Computed values

| Compound | Space group | Case | Functional | Remark | Site spin magnetisation (Voronoi-cell integration) [electrons] |
|---|---|---|---|---|---|
| monoclinic HfO2 | P2_1/c, #14 | complex formed by Hf-site Nb and an O-site vacancy (Nb_Hf–V_O), charge +2, spin 1/2, on the O site with 3 Hf at a mean 2.08 Å, about C1 symmetry, nucleus: Nb with 6 O at 1.92 to 2.24 Å, part of the defect and with the most spin | PBEsol on HSE06 geometries | - | 0.452 |
| diamond cubic Si | Fd-3m, #227 | complex formed by Au at a substitutional site and Ga at a substitutional site (Au_Si–Ga_Si), charge 0, spin 1, about C3v symmetry, nucleus: Ga with 3 Si at 2.39 Å and 1 Au at 2.66 Å, part of the defect, 2.66 Å from the atom with the most spin | PBEsol on HSE06 geometries | the ground state is unsure | 0.032 |
| 4H-SiC | - | complex formed by a C-on-Si antisite defect and Si-site vanadium, 4H polytype, charge 0, spin 1/2, on the quasi-cubic site of Si and the quasi-cubic site of Si, about C1 symmetry, nucleus: C with 1 C at 1.62 Å, 2 Si at 1.93 to 1.94 Å and 1 V at 1.99 Å, 1.99 Å from the atom with the most spin | r2SCAN on HSE06 geometries | - | -0.022 |
| HfZrO4 | Pc | F on O's site next to Ti on Hf's site, polar orthorhombic phase, Hf and Zr in alternate (001) planes, charge 0, spin 1/2, on the O site with 2 Hf and 1 Zr at a mean 2.11 Å, about C1 symmetry, nucleus: Zr with 7 O at 2.04 to 2.25 Å, 3.35 Å from the atom with the most spin | DD-PBE0 on HSE06 geometries | - | 0.003 |